Calculated properties

| Formula | Symmetry | Case | Method | Remark | Result |
|---|---|---|---|---|---|
| Ag (elemental silver) | Fm-3m | Fe_Ag | r²SCAN | - | relaxation volume (216-site supercell) -3.5 Å³; distance from the defect atom to the nearest Ag atom 2.87 Å; Bader charge of the Fe defect atom 0.51 e; local magnetic moment of the Fe defect atom along the cell's 3.16 μB |
| β-Ga2O3 | C2/m | interstitial C, in its lowest form at each charge | r²SCAN | not checked against measurements | relaxation volume (charge +2, Fermi level at the valence band top) 11.2 Å³; relaxation volume (charge +2, Fermi level at the conduction band bottom) 25.7 Å³; slope of the formation energy with tensile biaxial strain in the (001) plane (charge +2, Fermi level at the valence band top) 16 meV/%; slope of the formation energy with tensile strain under uniaxial stress along [100] (charge +2, Fermi level at the valence band top) 73 meV/% |